crystal  case  theory  remark  result
freestanding HfO$_2$ membrane with (010) faces and 2 cation layers, derived from the polar oIII polymorph (Pca2_1)  c as the polar axis, unpassivated  r²SCAN+rVV10  not checked against measurements  effective coordination number (ECoN) of cation layer 1, counted from the surface (average of the two surfaces) 5.3
free-standing rutile (P42/mnm) SnO$_2$(001) slab with 11 cation layers  no adsorbates  r²SCAN+rVV10  not checked against measurements  effective coordination number (ECoN) of cation layer 1, counted from the surface (average of the two surfaces) 4.0; effective coordination number (ECoN) of cation layer 2, counted from the surface (average of the two surfaces) 5.9; effective coordination number (ECoN) of cation layer 3, counted from the surface (average of the two surfaces) 6.0; effective coordination number (ECoN) of cation layer 4, counted from the surface (average of the two surfaces) 6.0; effective coordination number (ECoN) of cation layer 5, counted from the surface (average of the two surfaces) 6.0; effective coordination number (ECoN) of cation layer 6, counted from the surface (average of the two surfaces) 6.0
M-phase (P21/c) Hf$_{0.5}$Zr$_{0.5}$O$_2$ (111) film with 2 layers of metal ions and vacuum on both sides  Hf planes alternating with Zr planes, H$_2$O coverage: 4 per 49 Å² cell on each face  r²SCAN+rVV10  not checked against measurements; sensitive to the arrangement of H  effective coordination number (ECoN) of cation layer 1 from the higher-vacuum-level surface 6.6; effective coordination number (ECoN) of cation layer 2 from the higher-vacuum-level surface 6.6
free-standing rutile (P42/mnm) TiO$_2$(100) slab with 8 cation layers  no adsorbates  r²SCAN+rVV10  not checked against measurements  effective coordination number (ECoN) of cation layer 1, counted from the surface (average of the two surfaces) 4.5; effective coordination number (ECoN) of cation layer 2, counted from the surface (average of the two surfaces) 5.7; effective coordination number (ECoN) of cation layer 3, counted from the surface (average of the two surfaces) 5.9; effective coordination number (ECoN) of cation layer 4, counted from the surface (average of the two surfaces) 5.9
a free-standing (111) film of 5 cation layers cut from polar orthorhombic (Pca21) ZrO2  polar axis c, at +3% biaxial strain, bare  r²SCAN+rVV10  not checked against measurements  ECN of cation layer 1 from the P+ surface 5.4; ECN of cation layer 2 from the P+ surface 6.3; ECN of cation layer 3 from the P+ surface 6.3; ECN of cation layer 4 from the P+ surface 6.4; ECN of cation layer 5 from the P+ surface 5.4
a free-standing (100) film of 6 cation layers cut from β (C2/m) Ga2O3  indexed on a 12.2 × 3.0 × 5.8 Å cell, 2×1 cell, with 1 × (3 O replaced by 2 N) on each face per 35 Å² cell  r²SCAN+rVV10  not checked against measurements  effective coordination number (ECoN) of cation layer 1, counted from the surface (average of the two surfaces) 3.6; effective coordination number (ECoN) of cation layer 2, counted from the surface (average of the two surfaces) 4.9; effective coordination number (ECoN) of cation layer 3, counted from the surface (average of the two surfaces) 4.9
free-standing wz-AlN(0001) (bulk space group P6_3mc, thickness of 6 cation layers)  4 each of Cl⁻ and H⁺ adsorbed on the positive and negative surfaces, respectively, per 2×2 cell of 33 Å²  r²SCAN+rVV10  not checked against measurements  ECN of cation layer 1 from the P+ surface 5.6; ECN of cation layer 2 from the P+ surface 4.0; ECN of cation layer 3 from the P+ surface 4.0; ECN of cation layer 4 from the P+ surface 4.0; ECN of cation layer 5 from the P+ surface 4.0; ECN of cation layer 6 from the P+ surface 4.0
freestanding (100)-oriented cubic fluorite CeO$_2$ (Fm-3m) film 6 cation layers thick  29 Å² surface cell, 1 H$_2$O added to each of the top and bottom faces  r²SCAN+rVV10  not checked against measurements  effective coordination number (ECoN) of cation layer 1, counted from the surface (average of the two surfaces) 6.5; effective coordination number (ECoN) of cation layer 2, counted from the surface (average of the two surfaces) 7.8; effective coordination number (ECoN) of cation layer 3, counted from the surface (average of the two surfaces) 8.0